According to DFT-HSE06, In$_3$GaAlN$_5$ [R3m, #160] ((10$\bar{1}$0) biaxial strain, ε = -3%) has a computed band-gap energy of 1.4 eV. At the DFT-r2SCAN level, YIr$_4$In [F$\bar{4}$3m, #216] (at the lattice parameters of YNi$_4$In) shows an average nearest-neighbor distance of 2.608 Å and an Ir-site bond length averaged over the 6 nearest neighbours of 2.471 Å. According to DFT-HSE06, LaPt$_3$Cu$_2$ [P6/mmm, #191] (remark: doubtful: it includes the strain energy of another functional's geometry) has a ΔH$_f$ of -0.8 eV/atom. According to WC, VCr3W2 [Amm2] has a volume per atom of 13 Å^3/atom. According to r²SCAN+rVV10, Pb$_3$Bi$_2$Te$_6$ [R$\bar{3}$m, #166] has a volume per atom of 35 Å^3/atom. At the DFT-r2SCAN level, HfCu$_2$Al [Fm$\bar{3}$m, #225] (at the lattice parameters of TiCu$_2$Al) shows a mean density of states in a window of roughly ±0.2 eV centred on E$_F$ of 0.261 states/eV per atom, a ⟨v$_F$⟩ of 8.473 10⁵ m/s, a ħω_p (directional average) of 6.059 eV and a ρ$_{0λ}$ averaged over transport directions of 11.22 10⁻¹⁶ Ω m². At the DFT-HSE06 level, gamma-dimagnesium silicate ((001) biaxial strain, ε = -2.4%) shows a computed band-gap energy of 7.3 eV. Experiment gives unstrained Mg2SiO4 (forsterite, olivine, Pnma) a band gap of 8.8 eV (approximate). At the r²SCAN+D4 level, K$_2$TeSOF$_4$ [Cm, #8] shows a computed smallest direct gap of 2.685 eV. According to PET-OMat-S (machine-learned potential), HfMoV$_4$ [F$\bar{4}$3m, #216] has a volume per atom of 15 Å^3/atom. According to DFT-r2SCAN, Ag$_2$CdZn$_3$Al$_2$S$_8$ [P1, #1] has a ΔH$_f$ of -0.9 eV/atom. At the GFN1-xTB (tight binding) level, InAlPAs [Pmm2, #25] (uniaxial strain ∥ [001]: -1.5%) shows a volume per atom of 24 Å^3/atom. According to DFT-HSE06, Li$_3$YAs$_2$ [P$\bar{3}$m1, #164] has a computed band-gap energy of 0.6 eV. According to LAK, YPdZn4 [R3m] (remark: doubtful: it includes the strain energy of another functional's geometry) has a ΔH$_f$ of -0.3 eV/atom. According to optB88-vdW, TiSnPtSe6 [P3m1] has a volume per atom of 24 Å^3/atom. At the DFT-HSE06 level, lanthanum disulphide (LaS$_2$) [Immm, #71] shows a computed band-gap energy of 2.5 eV. According to DFT-HSE06, BaSrAgBi [F$\bar{4}$3m, #216] ((111) biaxial strain, ε = +3%) (remark: without LO-TO splitting) has a highest Γ-point phonon frequency of 99 1/cm. At the PBEsol+U level, CsRbK$_2$ZnAs$_2$ [R3m, #160] shows a computed smallest direct gap of 0.765 eV. At the DFT-r2SCAN level, Cr3IrN [Pm-3m] (remark: doubtful: the cells may be in different spin or electronic states, so their differences needn't come from the stated change) shows a volume per atom of 11 Å^3/atom. According to DFT-HSE06, Y$_3$Au$_2$In [P4/mmm, #123] ((100) biaxial strain, ε = -2%) has a mean density of states in a window of roughly ±0.2 eV centred on E$_F$ of 0.469 states/eV per atom, a strain energy of 9.926 meV/atom and a ⟨σ$_∥$⟩ (tension positive) of -2.949 GPa. At the HISS+SOC level, HfTiGe$_4$ [Amm2, #38] ((001) biaxial strain, ε = -2.4%) shows a volume per atom of 16 Å^3/atom. According to DFT-PBEsol, Mn$_3$Ge [Fm$\bar{3}$m, #225] (remark: doubtful) has a volume per atom of 11 Å^3/atom. According to MACE-MPA-0 (machine-learned potential), Ta2Ni4Al3Ga3 [I4/mmm] has a ΔH$_f$ of -0.4 eV/atom. At the DFT (LDA) level, BeAgAuGeS$_4$ [I$\bar{4}$, #82] (remark: doubtful: the gap is so narrow that the bands may be inverted) shows an electron effective mass of 0.09 m0. According to evGW@r²SCAN, AgHg2GaSe2S2 [Fmm2] has a computed band-gap energy of 0.6 eV.